- rhombohedral nickel(III) fluoride (R-3c): HSEsol V/N 10.8 A^3/atom
- TiBaAs2O8 (C2/m): r2SCAN+D3(BJ)-ATM (remark: without LO-TO splitting) highest phonon wavenumber at q = 0 (without LO–TO splitting) 947 cm^-1
- ZrSSe (P21/m), +0.75% biaxial strain in the (100) plane: optPBE-vdW calculated electronic band gap 0.70 eV; vs observed: ZrSSe (P-3m1): band gap = 1.46 eV (single crystal, n-type, approximate)
- NaLiZnS2 (P3m1): DFT-PBEsol static ε_r 9.5
- MgCaCs2I2Br4 (I4/mmm): DFT-r2SCAN mean high-frequency relative permittivity 3.157, isotropically averaged refractive index n(λ → ∞) 1.777, signed birefringence (n_ε − n_ω) 0.031
- LuHOSe (P21/m): r2SCAN+D3(BJ) (remark: without LO-TO splitting) highest phonon wavenumber at q = 0 (without LO–TO splitting) 3624 cm^-1
- W3Se2Te4 (P-6m2), -0.8% uniaxial strain along [0001]: rVV10 (remark: without LO-TO splitting) highest phonon wavenumber at q = 0 (without LO–TO splitting) 272 cm^-1
- Si5C (P3m1): GFN1-xTB (tight binding) (remark: without LO-TO splitting) highest phonon wavenumber at q = 0 (without LO–TO splitting) 635 cm^-1